TaB2 in No. 191, Na diffusing by the vacancy mechanism, occupying the Ta lattice site, associated with a missing Ta atom by RPBE on r2SCAN geometries (remark: the same calculation in r2SCAN missed its lab check; a structure wasn't relaxed in its final electronic state) => extrinsic diffusion activation energy (fixed vacancy concentration) 6.40 eV
R-3c α-Ga2O3 with 1.56% Nb_Ga (Nb concentration 6.5×10²⁰ cm⁻³), regularly spaced neutral dopants, constrained to the pristine r2SCAN cell, no SO coupling by LAK on r2SCAN geometries (remark: the same calculation in HSE06 missed its lab check; dopant states pin the Fermi level, so the carrier count is an estimate) => electron effective mass from the plasma frequency (undoped host, rigid bands, same n) 0.270 mₑ, unscreened plasma frequency ħω_p (rigid-band model of the undoped host, same electron density) 0.315 eV
pristine monoclinic HfO2(001), C atom (bonded to 3 H and Si, and to Hf of the surface) of intact adsorbed SiMe3(NHSiMe3), θ = 0.95 nm⁻² by PBEsol ΔSCF on r2SCAN+rVV10 geometries (remark: its lab check passed, but had no case like this; the surface is metastable, as it has a lower form; at best metastable, as a reacted form is lower; a bond of the surface opens) => BE(C 1s) relative to E_vac of the surface prior to adsorption (single-line experimental calibration) 290.51 eV
dissociation of aqueous [Cr(C6H5O7)(H2O)3] into H⁺ and [Cr(C6H5O7)(OH)(H2O)2]⁻, ligand, in any protonation state: citrate by ωB97M-V/C-PCM//B3LYP-D4 with no outer waters and a literature proton hydration energy (remark: the same calculation in ωB97M-V/SMD missed its lab check) => pK_a at 25 °C 3.6
the gas-phase abstraction Co(tmeda)Cl2 + NH2 → Co(CH3N(CH2)CH2CH2N(CH3)CH3)Cl2 + NH3, tmeda: tetramethylethylenediamine by r2SCAN-D4//ωB97X-D3(BJ) (remark: the same calculation in ωB97M-V missed its lab check on transition metals' reaction enthalpies; spin-contaminated) => ΔHr(T = 298 K) -118.3 kJ mol⁻¹
α-Al2O3 in No. 167, Ge–vacancy complex (Ge_Al–V_Al), ground-state configuration in each charge state by DD-r2SCAN (remark: not checked against measurements) => relaxation volume in charge state -1 with the Fermi level at the valence band maximum 4.0 Å3, Ω_rel for q = -1 with EF at the conduction-band minimum -4.1 Å3
hydroxylated wurtzite ZnO(0001), with 5.6 bridging OH per nm², surface Zn atom (bonded to H and 3 O; 1.1 Å below the adsorbate-free surface's top heavy atom) beside intact adsorbed SiH4, coverage 0.92 per nm² by r2SCAN ΔSCF on r2SCAN+rVV10 geometries (remark: its lab check passed, but had no case like this; the slab has an unscreened polarization field; the slab's own field lowers the top's lines by roughly 0.2 eV against the substrate's; at best metastable, as a reacted form is lower; a bond of the surface opens) => XPS chemical shift of Zn 2p3/2 from the substrate component 0.19 eV, initial-state contribution to the Zn 2p3/2 core-level shift relative to the substrate peak 0.19 eV
oxygen adatom on fluorine-precovered rhodium (111) (9.9 × 10¹⁴ F atoms/cm²), 1.01 nm² surface supercell by rev-vdW-DF2 (remark: this method missed its lab check on clean surfaces) => energy of formation from H2O(g) and H2(g) 0.80 eV, E_ads − E_ads(clean surface), positive if weaker 0.58 eV
4H-SiC (P63mc) with Cd on 1.56% of the C sites (7.6×10²⁰ cm⁻³), periodic array of neutral dopants, site beside 4 Si (hexagonal), at the undoped r2SCAN lattice, site symmetry 3m, no spin-orbit coupling by TASK on r2SCAN geometries (remark: not checked against measurements) => calculated mean energy of the second-lowest minority-spin Cd p level in the gap (above the valence band edge) 2.74 eV, calculated bottom of the second-lowest minority-spin Cd p level in the gap (above the valence band edge) 2.48 eV, calculated top of the second-lowest minority-spin Cd p level in the gap (above the valence band edge) 2.96 eV, filling of the second-lowest minority-spin Cd p level in the gap 0.0 %, share on Cd of the second-lowest minority-spin Cd p level in the gap 30 %
initially bare Al(100), after adsorbing 3.1 Br per nm², reaction HBr(g) → Br(surface) + 1/2 H2(g), 1.27 nm² cell by RPBE//r2SCAN+rVV10 (remark: r2SCAN+rVV10 missed its lab check; a rebuilt layer, which a real surface needn't reach) => avg. reaction energy, zero to current coverage -1.13 eV
amorphous phase of In-Ga-Zn-O with 1:3:6 cation stoichiometry, O atom (bonded to 1 Ga and 2 Zn; 2.69 Å from the defect) at an O vacancy with one H 4.0 Å away (charge -1; as H on metal; the missing O was bonded to 2 Ga and 2 Zn; the metals nearest to the vacant site are Ga at 1.3 Å, Zn at 1.8 Å, Zn at 2.0 Å, Zn at 3.1 Å and Ga at 3.6 Å) by HSE06 on r2SCAN geometries (remark: such values missed their lab check; a learned potential made the glass; metals trap two of the electrons, and in HSE06 such forms are almost never as stable as charge +1; includes a lasting rearrangement of the glass) => ¹⁷O quadrupole coupling constant (C_Q) 5.77 MHz
reaction [CH3][N]1[Si]2[N]([CH3])[C]12[CH3]* → cyclo[C(CH3)(NCH3)N(CH3)Si]* on Ni/Si-terminated NiSi(010) (axes b < a < c) by harmonic transition-state theory on rev-vdW-DF2 (remark: this method missed its lab check on barriers; a bond is so stretched that an adsorbate may be little more than its pieces; further bonds break past the saddle) => log₁₀ of the backward rate constant kb (s⁻¹) at 300 °C 13.1
a Si dangling bond (backed by two Si and one O) near the interface of HfO2/SiO2 on Si(001), 0.6 Å into the Si from interface 1, the upper (001) face of Si against SiO2, total charge +1, reaction: Si-H → bare Si + H in a nearby bond by DFT-r2SCAN (remark: one path at one site in one model; the same calculation in HSE06 missed its lab check) => transition-state energy relative to the neutral passivated site and a hole at the Si valence-band maximum 2.55 eV
4H-SiC, Au interstitial (Au_i), 4H polytype, charge +2, spin 1/2, about Cs symmetry, nucleus: Si with 4 C at 1.84 to 1.90 Å, 1 Au at 2.31 Å and 5 Si at 2.40 to 2.49 Å, part of the defect, 3.72 Å from the atom with the most spin by r2SCAN on HSE06 geometries (remark: the isotropic part lacks core polarization) => Fermi-contact hyperfine coupling a for silicon-29 -12.9 MHz, axial spin-dipolar term b of the ²⁹Si A-tensor (A∥ = a_iso + 2b) -1.73 MHz
transformation of H2O2 plus GeF(OH)(GeH3)2 into H2O plus GeF(OH)(GeH3)(OGeH3) under aqueous conditions, un-ionized molecules at 1 M in pure water, without explicit solvation by r2SCAN-D4/SMD//B3LYP-D4 (remark: checked against only a few measurements) => ΔrG(25 °C) -370.0 kJ mol⁻¹
clean AlN(000-1)-(2×2) surface with Al adatoms, reaction C3H8(g) → CH(CH3)2* + H* (dissociative adsorption; CH(CH3)2 goes to the Al adatom and H to the N rest atom) at an adatom and the nearest rest atom (bare Al and bare N), surface cell area 1.00 nm² by rev-vdW-DF2//r2SCAN+rVV10 (remark: not checked against measurements) => pre-reaction adsorption energy, negative when bound -0.52 eV, energy of reaction, from isolated reactants to product -2.15 eV
AlH(CH3)2 on the Al/Rh-terminated (110) surface of RhAl at an initial F coverage of 11.9 atoms nm⁻², 1.01 nm² surface supercell by rev-vdW-DF2 (remark: the surface itself rearranges; an adsorbed state may be short-lived; it may split as it lands; the layer has a lower arrangement that the search missed; may include a further rebuilding of the surface) => adsorbate net charge from Bader charge analysis 1.03 e, maximum harmonic vibrational wavenumber of the adsorbate 3031 cm-1
dititanium nitride (Ti$_2$N) in P4$_2$/mnm, #136, substitutional K on the Ti site, rich limits from the elemental reference phases or the onset of spontaneous vacancy formation, neglecting secondary compound phases by PBEsol on r2SCAN geometries (remark: not checked against measurements) => defect formation energy of dissolved K, Ti-rich chemical potentials, bulk K reference 6.84 eV, defect formation energy of dissolved K, N-rich chemical potentials, bulk K reference 4.63 eV
NO on a Ge(100)-(2×1) slab whose dimers each hold one OH and one H, with all OH on the same side of the row, coverage 0.78 per nm², reacted: its N on 2 Ge, inserted into a surface bond, and in the surface 1 Ge-Ge bond opened by HSE06-D3//r2SCAN+rVV10 (remark: not checked against measurements; other products may be lower) => adsorption energy of the reacted state relative to the gas-phase molecule (negative if exothermic) -0.71 eV
α-quartz SiO2(0001) with 9.7 geminal silanols per nm², ordered monolayer of the aminosilane C10H16F9NSi (O-H* + R-SiMe2(NMe2) → O-SiMe2R* + HNMe2, R = 1H,1H,2H,2H-perfluorohexyl), 1.95 molecules per nm², 2 per cell by rev-vdW-DF2 (remark: this kind of calculation missed its lab check; such tilts were far too large) => average angle between the molecular tails and the surface normal 51 deg
gaseous Ga(SiMe3)Cl2, name: dichloro(trimethylsilyl)gallium by G0W0@ωB97X-D3(BJ)//ωB97X-D3(BJ) => binding energy of occupied level 1, counted from the highest, with levels of like energy grouped 9.8 eV
initially bare Si(100), with buckled dimers (p(2×2)), after adsorbing 8.5 I per nm², removal of one surface atom as SiI2(g), 1.18 nm² cell by RPBE//r2SCAN+rVV10 (remark: not checked against measurements; a rebuilt layer, which a real surface needn't reach; an upper bound) => lowest removal energy found among the sites, with any ligands supplied by the surface -0.58 eV
organosilicate glass (SiCOH) with CH2 as a quarter of its bridges (modelled as Si32C16O48H32), reaction Si-O + CH3OH → Si-OCH3 + H-O of one molecule with one Si-O bond, at one 1.63 Å bond picked for a low transition state, with the attacked Si bonded to 4 O, and the leaving O to 2 Si at an angle of 134° to the bond, with the molecule beside it, before it reacts by r2SCAN+rVV10 (remark: the glass is a bond-switching model) => Si–O distance for the scissile bond (attacked to departing atom) 1.62 Å, d(Si–O) between the attacked atom and the O from the molecule 3.65 Å, distance between the O of the molecule and the transferred H 0.97 Å, interatomic distance between the departing O and the migrating H 4.00 Å
interstitial C near the interface of nitrided SiO2 on the polar faces of 4H-SiC, 0.6 Å into the amorphous SiO2 from interface 2, the C face, (000-1), of 4H-SiC against nitrided SiO2, bonded to 1 C + 3 Si at charge +2, bonded to 1 C + 2 Si at charge -4 by DFT-HSE06 (remark: one site in one model; its rebonding leaves an atom further out short of a bond; the defect moves or rebonds away from this site) => net spin polarization N↑ − N↓ in charge state -4 0.00 μ_B, d(C–C), shortest bond of the C atom, q = -4 1.486 Å, IAO charge of the C atom, charge state -4 -1.00 e